Simulation summary

formula; symmetry; system; method; remark; result
Ag1 I1 O2 Sr2; #166; -; GGA-PBEsol; -; "elastic constant C13 30.92 GPa; elastic constant C33 83.57 GPa; elastic constant C44 14.76 GPa; median energy of the optical transitions 6.530 eV; Poisson's ratio (Hill average) 0.336; longitudinal speed of sound in a polycrystal 3.832 km/s"
Ga1 In3 Se3 Te1; #8; -; r²SCANh; doubtful: it includes the strain energy of another functional's geometry; energy relative to the Pm order with 39% unlike pairs 5.870 meV/atom
As4 Hf2 Ni4 Zr1; #121; -; GGA-PBEsol; -; hole mass (harmonic mean over directions) 0.563 m_e
CuNbS3; R-3; -; r²SCAN0; -; "computed smallest direct gap 1.790 eV; median energy of the optical transitions 3.003 eV"
CsAlSe2; C2/c; -; SOGGA; -; lowest optical phonon at the zone centre (negative if imaginary) 31.40 cm⁻¹
F3 In1; #167; -1.5% biaxial strain in the (0001) plane; GGA-PBEsol; -; "energy relative to the unstrained cell 1.093 meV/atom; mean in-plane stress, positive in tension -0.262 GPa"
Ag1 Co4 Ni3; #156; -2.25% biaxial strain in the (0001) plane; HSEsol; doubtful: the cells may be in different spin or electronic states, so their differences needn't come from the stated change; "density of states within about 0.2 eV of the Fermi level 0.293 states/eV per atom; spin polarisation near the Fermi level -30.24 %; largest spin moment on one atom 2.119 μB"
Al2 Mn1 Ru3; #123; on the lattice of MnCo3Al2; SCAN; -; "density of states within about 0.2 eV of the Fermi level 0.443 states/eV per atom; spin polarisation near the Fermi level 19.20 %; largest spin moment on one atom 2.396 μB"